gaseous Mo(OAc)2, name: bis(acetato)molybdenum / ωB97X-D3(BJ) / zero-point energy: 2.815 eV
gaseous GaH2Cl, name: chlorodihydridogallium / ωB97X-D3(BJ) / zero-point energy: 0.399 eV
gaseous CrCl2⁺, quartet, cation of: chromium dichloride / ωB97X-D3(BJ) / zero-point energy: 0.071 eV
gaseous iPr-fmd⁻, singlet, anion of: the neutral radical of the N,N'-diisopropylformamidinato ligand / ωB97X-D3(BJ) / zero-point energy: 5.803 eV
gaseous TaF4(SMe), name: tetrafluoro(methanethiolato)tantalum / ωB97X-D3(BJ) / zero-point energy: 1.326 eV
gaseous cyclohexene⁺, doublet, cation of: cyclohexene / ωB97X-D3(BJ) / zero-point energy: 3.930 eV
gaseous GeH2Cl2⁻, doublet, anion of: dichlorogermane / ωB97X-D3(BJ) / zero-point energy: 0.448 eV / lowest harmonic wavenumber: 102 cm-1 / highest harmonic wavenumber: 2079 cm-1
gaseous TaMeCl3, name: trichloro(methyl)tantalum / ωB97X-D3(BJ) / zero-point energy: 1.051 eV / lowest harmonic wavenumber: 78 cm-1 / highest harmonic wavenumber: 3124 cm-1
gaseous MoCl3(OMe)⁺, doublet, cation of: trichloro(methoxo)molybdenum / ωB97X-D3(BJ) / zero-point energy: 1.262 eV
gaseous MoO2⁺, doublet, cation of: molybdenum dioxide / ωB97X-D3(BJ) / zero-point energy: 0.159 eV
gaseous Ga(NMe2)2, name: bis(dimethylamido)gallium / ωB97X-D3(BJ) / zero-point energy: 4.464 eV
gaseous MoCl(PMe3)2, name: chlorobis(trimethylphosphine)molybdenum / ωB97X-D3(BJ) / zero-point energy: 6.314 eV
gaseous AlCl2(OtBu)⁺, doublet, cation of: (tert-butoxo)dichloroaluminium / ωB97X-D3(BJ) / zero-point energy: 3.468 eV
gaseous Rh(Me-amd)⁻, quartet, anion of: (N,N'-dimethylacetamidinato)rhodium / ωB97X-D3(BJ) (remark: a ground state's spin is unsure) / zero-point energy: 3.514 eV
gaseous InBr3(NCMe)⁺, doublet, cation of: (acetonitrile)tribromoindium / ωB97X-D3(BJ) / zero-point energy: 1.348 eV
gaseous CrCp2⁺, quartet, cation of: bis(cyclopentadienyl)chromium / ωB97X-D3(BJ) / zero-point energy: 4.669 eV